Computed values

## first transition state in the aqueous cleavage of the B-O bond of B(OH)F-OSi(OH)3 (a cluster model of borosilicate glass) by HO2⁻ (keeping its O-O bond), 3 further explicit waters, etchant at 1 mol/L, associative path; at this point: B-O forms and H transfer
B3LYP-D4/C-PCM results
length of the B–O bond to the leaving group: 1.386 angstrom
unsigned wavenumber of the imaginary mode: 258 cm⁻¹
boron–oxygen separation along the forming bond: 1.985 angstrom
bond angle between the attacking and departing groups: 100 deg

## 3C-SiC, Cu atom occupying a Si lattice site, net spin 2 μB at charge +1 and 3 μB at charge 0
HSE06 hybrid DFT results
remark: the spin is unsure
mass-weighted atomic displacement between the relaxed +1 and 0 charge states: 0.60 amu^½ Å
peak atomic displacement for the +1/0 charge-state pair: 0.04 angstrom